Computed values

formula	space group	case	method	result
PdAs2	I4/mmm, tetragonal	-	PBE+D3(BJ)	length of lattice vector a 2.989 Å; unit cell dimension c 11.41 Å
Sn2Mo2S7Se	P3m1, trigonal	-	LAK	D(E) averaged from about 0.4 eV below to about 0.4 eV above E_F 0.140 states/eV per atom
PdNi3	Pmmm	(110) surface, 8.3 Å film	MACE-MPA-0 (machine-learned potential)	E_surf 1.80 J/m²
wurtzite SiGe (10-10) surface	-	d_slab = 10.1 Å, hydrogen termination	HSE06@PBE	conduction band minimum below the vacuum level 3.26 eV
ScAlN2	P3m1, trigonal	substitutional Cd impurity at the Al site, with 11.1% cadmium	PBE	length of lattice vector a 3.390 Å; unit cell dimension c 5.164 Å; doped-site bond distance d_avg, averaged over the 4 nearest neighbours 2.280 Å; relative change in volume per atom 2.129 %
TaNbAl6 (010) surface	C2/m, monoclinic	film 9.6 angstroms in thickness	PET-OMat-S (machine-learned potential)	E_surf 1.92 J/m²
CaMgS2	R-3m, rhombohedral	substitutional Ga impurity at the Mg site, sublattice concentration 1/7	PBEsol	length of lattice vector a 3.835 Å; unit cell dimension c 18.75 Å; doped-site bond distance d_avg, averaged over the 6 nearest neighbours 2.658 Å; relative change in volume per atom 0.524 %
W2Mo2S5Te3	Cm, monoclinic	-	PBE+D3(BJ)	formation energy from the elements -0.64 eV/atom